Computed values

compound	symmetry	case	method	remark	formation enthalpy [eV/atom]
Zn4Se3	#166	-	BEEF-vdW	doubtful: it includes the strain energy of another functional's geometry	-0.2
MnPt5Ga4	#123	-	optB86b-vdW	doubtful: it includes the strain energy of another functional's geometry	-0.5
AlB4N5	#119	-	DFT (LDA)	doubtful: it includes the strain energy of another functional's geometry	-1.4
TaWV2Se8	#44	spins ferromagnetic	r²SCAN+D3(BJ)	-	-0.8
K2SiBr6	#87	-	DFT-HSE06	-	-1.3
Ni6IrCo	#123	-	DFT-r2SCAN	doubtful: it includes the strain energy of another functional's geometry	0.0
Fe4TiSi3	#123	-	MACE-MPA-0 (machine-learned potential)	-	-0.6
Sc2FeAl4Ge2	#139	-	vdW-DF2	doubtful: it includes the strain energy of another functional's geometry	-0.5